Simulation summary

the reaction CH2CHC(O)CHCCHC* + O* → CHCHC(O)CHCCHC* + OH* on Ru(0001) | rev-vdW-DF2 | C-H distance in the transition state (breaking bond): 1.52 Å | H-O distance in the transition state (forming bond): 1.30 Å | magnitude of the transition state's imaginary frequency (rigid slab): 1597 cm-1 | net Bader charge on the adsorbate in the transition state: -2.26 e | zero-point correction to the forward barrier: -0.16 eV